cubic TaOsSb in F-43m, cubic (element: Sb) was studied in r²SCAN, harmonic, where its RMS displacement of Sb along one axis at 298 K (r2SCAN) equals 0.059 angstrom.
half-Heusler TaFeSb (element: Sb) was studied in r²SCAN, harmonic, where its RMS displacement of Sb along one axis at 298 K (r2SCAN) equals 0.057 angstrom.